HfZrO4 (space group Pc), W on Hf's site next to interstitial O, polar orthorhombic phase, Hf and Zr in alternate (001) planes, charge +1, spin 1/2, about C1 symmetry, nucleus: Zr with 8 O at 2.13 to 2.46 Å, 4.4 Å from the atom with the most spin by DD-PBE0 on HSE06 geometries (remark: hardly checked against measurements for such a metal; this charge is never the stable one; the isotropic part is numerically unsure by about 3 MHz; the isotropic part lacks core polarization) → isotropic component of the ⁹¹Zr hyperfine tensor 1.53 MHz
monoclinic ZrO2 (space group P21/c), Ga on Zr's site next to La on Zr's site, charge -1, spin 1/2, about C1 symmetry, nucleus: Zr with 7 O at 2.02 to 2.34 Å, 2.14 Å from the atom with the most spin by DD-PBE0 on HSE06 geometries (remark: this charge is never the stable one; the isotropic part is numerically unsure by about 3 MHz; the isotropic part lacks core polarization) → isotropic component of the ⁹¹Zr hyperfine tensor 3.40 MHz